At the r2SCAN+rVV10 level, LiBBr4 (space group P-42c, No. 112) shows a calculated band gap of 4.97 eV.